DFT results

## MgPd6BBi (space group P42/mmc)
a learned potential, quasi-harmonic to first order, on a structure that the potential relaxed and DFT didn't results
αL (directional avg., 300 K, ML potential): 12.5 ppm/°C
mean αL (ML potential, 300–1000 K): 13.1 ppm/°C
mean Grüneisen constant at room temperature using a machine-learned force field: 2.22
MLIP-predicted isochoric thermal pressure coefficient at room temperature: 5.61 MPa/K
linear thermal expansion coefficient along the a axis at room temperature from a machine-learning potential: 11.1 ppm/°C
linear thermal expansion coefficient along the b axis at room temperature from a machine-learned potential: 11.1 ppm/°C

## KCaBiF6 (space group P-6)
r2SCAN meta-GGA results
mass density: 5.37 g cm⁻³
E_coh: 4.43 eV per atom

## Fe₃UB₂ (space group P6/mmm)
DFT (PBE) results
ΔHf: -0.43 eV per atom

## CdPdYb (space group P6̄2m)
r2SCAN meta-GGA results
ΔHf: -0.70 eV per atom

## BeCaB₂O₅ (space group C2)
r2SCAN+rVV10 results
wavenumber of the lowest optical phonon at the Γ point: 171 cm⁻¹
maximum zone-center phonon frequency without the nonanalytic correction: 1423 cm⁻¹

## Li₁₄P₂O₃N₆ (space group P3̄)
r2SCAN+rVV10 results
mass density: 2.23 g cm⁻³
energy relative to competing phases: -8 meV atom⁻¹
E_coh: 4.00 eV per atom

## CuI (space group Cmcm)
r2SCAN+rVV10 results
ΔHf: -0.11 eV per atom
measured: CuI (marshite, F-43m): formation enthalpy = -67.8 kJ/mol, or -0.351 eV/atom (298 K)

## BeLa₂O₄ (space group P2₁/c)
r2SCAN meta-GGA results
ΔHf: -3.46 eV per atom

## Pt₃Ta₂S₈ (space group Pbam)
HSE06 hybrid DFT results
theoretical smallest direct band-gap energy Eg,dir: 1.41 eV

## MgCa₂N₂ (space group Cmc2₁)
r2SCAN meta-GGA results
electronic dielectric constant: 5.60
wavenumber of the lowest optical phonon at the Γ point: 126 cm⁻¹
top of the phonon spectrum at Γ with the LO–TO correction applied: 609 cm⁻¹
mean polar phonon frequency: 236 cm⁻¹

## anti-K2NiF4-type Ba₄Sb₂O
r2SCAN meta-GGA results
max(⟨me*⟩, ⟨mh*⟩): 0.40 m0

## potassium cadmium trifluoride (space group R3̄c), temperature: 300
PET-OMAD, anharmonic (SCPH) (on a structure that the potential relaxed and DFT didn't) results
lowest static phonon frequency in the supercell at room temperature (SCPH, machine-learned potential): 29 cm⁻¹
SCPH static frequency of the lowest cell-doubling phonon at room temperature with an MLIP: 37 cm⁻¹
anharmonicity metric σA (MLFF-based SCPH, T = 300 K): 0.39
F_vib(300 K, SCPH, MLIP): -26.4 meV atom⁻¹
temperature above which the structure is dynamically stable by SCPH with a machine-learning interatomic potential: 70 K